Computed values

| crystal | system | method | remark | result |
|---|---|---|---|---|
| (101)-oriented alpha-cristobalite SiO2 with 4.9 Q3 Si-OH surface sites per nm² | band of the Si-O stretch of OH bonded to Si (mixed with the motion of the slab's own bonds; the higher in wavenumber of 2 such; 2 modes per cell) at the reacting site after the step O-H* + SiMe2(NMe2)2 → O-SiMe(NMe2)2* + CH4, 1.6 nm² cell | DFT-PBEsol | not checked against measurements; the product may have lower forms; rough, from few k-points | IR intensity per cell summed over both in-plane directions 160 km/mol |
| (0001)-oriented β-Si3N4 with 6.0 NH2 and 6.0 NH surface species per nm² | band of the C-C stretch of CH3 bonded to C (mixed with the rock of CH3 bonded to C; skeletal bend at C bonded to three C and N; the highest in wavenumber of 3 such; 4 modes per cell) at the reacting site after the step N-H* + Mo(NtBu)2(NMe2)2 → N-Mo(NtBu)2(NMe2)* + HNMe2, 1.5 nm² cell | rev-vdW-DF2 | not checked against measurements; the product may have lower forms | per-cell infrared absorption intensity for light polarized normal to the surface 8.7 km/mol |
| Ge(100)-(2×1), with one SH and one H on each dimer, and every SH on the same side of the row | band of the bend of SH bonded to Ge (one mode per cell) at the reacting site after the step S-H* + MoO2Cl2 → S-MoO2Cl* + HCl, 1.3 nm² cell | r²SCAN+rVV10 | not checked against measurements; the product may have lower forms | per-cell infrared absorption intensity for light polarized normal to the surface 1.1 km/mol |
| otherwise hydrogen-covered silicon (110) face | band of the Ge-H stretch of GeH bonded to Ge and two Si (one mode per cell) at the reacting site after the step AsH3(g) → AsH2* + H* (at two bonded surface atoms (bare Ge and bare Ge)), 1.3 nm² cell | DFT-PBEsol | not checked against measurements; the product may have lower forms; rough, from few k-points | IR intensity per cell summed over both in-plane directions 130 km/mol |
| amorphous InGaZnO4 with 6.9 OH/nm² | band of the Zr-Cl stretch of Cl bonded to Zr (one mode per cell) at the reacting site after the step O-ZrCl3* + H2O → O-ZrCl2(OH)* + HCl (earlier: ZrCl4 binds at O-H and loses Cl as HCl), 1.2 nm² cell | DFT-PBEsol | not checked against measurements; one small patch, and a learned potential made the glass; other bonds also changed, which the equation doesn't show; the product may have lower forms; rough, from few k-points | IR intensity per cell summed over both in-plane directions 60 km/mol |
| hydroxylated m-HfO2(-111) with 2.3 terminal and 2.3 bridging OH groups per nm² | band of the symmetric Si-Cl stretch of Cl bonded to Si (mixed with the Hf-O stretch of O bonded to three Hf and Si; skeletal bend at Si bonded to two Cl, two O and Si; the lower in wavenumber of 2 such; one mode per cell) at the reacting site after the step O-H* + Si2Cl6 → O-Si(SiCl3)Cl2* + HCl (SiCl3 = trichlorosilyl), 1.3 nm² cell | rev-vdW-DF2 | not checked against measurements; the product may have lower forms | per-cell infrared absorption intensity for light polarized normal to the surface 13 km/mol |
| AlN(10-10) slab with a single H adsorbed on every top-layer N and a single NH2 on every top-layer Al | band of the symmetric N-H stretch of hydrogen-bonded NH2 bonded to Al (2 modes per cell) at the reacting site after the step N-H* + N-Hf(NH2)3* → (N)2Hf(NH2)2* + NH3 (earlier: HfCl4 binds at N-H and loses Cl as HCl, then NH3 replaces the grafted group's Cl with NH2, releasing HCl (three times)), 0.9 nm² cell | DFT-PBEsol | not checked against measurements; the product may have lower forms | per-cell infrared absorption intensity for light polarized normal to the surface 27 km/mol |
| adsorbate-free (0001) surface of the α polymorph of Al2O3 | band of the symmetric N-C stretch of CH3 bonded to N (the lower in wavenumber of 2 such; one mode per cell) at the reacting site after the step SiMe2(NMe2)2 → SiMe2(NMe2)* + NMe2*, 1.4 nm² cell | DFT-PBEsol | not checked against measurements; other bonds also changed, which the equation doesn't show; the product may have lower forms | per-cell infrared absorption intensity for light polarized normal to the surface 24 km/mol |
| GaAs(110) slab with a single H adsorbed on every top-layer As and a single OH on every top-layer Ga | band of the symmetric Mo-O stretch of O bonded to Mo (one mode per cell) at the reacting site after the step O-H* + MoO2Cl2 → O-MoO2Cl* + HCl, 1.4 nm² cell | r²SCAN+rVV10 | not checked against measurements; the product may have lower forms | per-cell infrared absorption intensity for light polarized normal to the surface 23 km/mol |
| Ru(0001), with a quarter layer of O in hcp hollows (2×2) | band of the rock of CH3 bonded to N (mixed with the antisymmetric N-C stretch of CH3 bonded to N; the 2nd highest in wavenumber of 3 such; 12 modes per cell) at the reacting site after the step Hf(NMe2)4 → Hf(NMe2)3* + NMe2*, 1.0 nm² cell | rev-vdW-DF2 | not checked against measurements; the product may have lower forms | per-cell infrared absorption intensity for light polarized normal to the surface 5.3 km/mol |
| Mo(110) (clean) | band of the up-and-down vibration of H bonded to three Mo (mixed with the in-plane vibration of H bonded to three Mo; one mode per cell) at the reacting site after the step NH3 → NH2* + H* (NH3 dissociates at a bond to H), 1.1 nm² cell | rev-vdW-DF2 | not checked against measurements; the product may have lower forms | per-cell infrared absorption intensity for light polarized normal to the surface 0.4 km/mol |
| clean InAs(110) | band of the Mo-Cl stretch of Cl bonded to Mo (one mode per cell) at the reacting site after the step MoO2Cl2 → MoO2Cl* + Cl*, 1.6 nm² cell | rev-vdW-DF2 | not checked against measurements; the product may have lower forms | per-cell infrared absorption intensity for light polarized normal to the surface 38 km/mol |